r2SCAN shifted to the HSE06 gap gives Cl11 Cs1 Nb4 (Pmma, No. 51) a refractive index at 589 nm for light polarized along a of 1.52, a nb(589 nm) of 2.56 and a real part of the refractive index for E ∥ c at 589 nm of 1.90. r2SCAN+rVV10 shifted to the HSE06 gap gives C12H8CuMo3N4O11 (P-1, No. 2) a refractive index at 589 nm in a direction 16° from the b axis of 1.80, a refractive index at 589 nm nearly parallel to a* of 2.02 and a principal refractive index at 589 nm (axis inclined 8° to c) of 2.09. r2SCAN+rVV10 shifted to the HSE06 gap predicts that Cd1 H2 S2 (P-1, No. 2) has a refractive index at 589 nm in a direction 18° from the b axis of 2.06, a refractive index at 589 nm in a direction 35° from the a axis of 2.08 and a principal refractive index at 589 nm (axis inclined 20° to c) of 2.12. r2SCAN+rVV10 shifted to the HSE06 gap gives Au1 Rb3 Se2 (R-3c, No. 167) a refractive index for 589 nm light polarised normal to the c axis of 1.91 and a real part of the refractive index for E ∥ c at 589 nm of 2.31. r2SCAN shifted to the HSE06 gap predicts that Au4 Hf3 Sn4 (I-42m, No. 121) has a refractive index for 589 nm light polarised normal to the c axis of 5.65 and a real part of the refractive index for E ∥ c at 589 nm of 6.09. r2SCAN+rVV10 shifted to the HSE06 gap gives Cs2NaAlP2 (Ibam) a refractive index at 589 nm for light polarized along a of 2.64, a nb(589 nm) of 2.62 and a real part of the refractive index for E ∥ c at 589 nm of 2.77. r2SCAN shifted to the HSE06 gap gives SrZnPoO (P63mc) a refractive index for 589 nm light polarised normal to the c axis of 2.97 and a real part of the refractive index for E ∥ c at 589 nm of 2.47. r2SCAN+U shifted to the HSE06 gap predicts that La3 Li1 Mn1 O8 Sr1 (Amm2, No. 38) has a refractive index at 589 nm for light polarized along a of 2.15, a nb(589 nm) of 2.15 and a real part of the refractive index for E ∥ c at 589 nm of 2.23.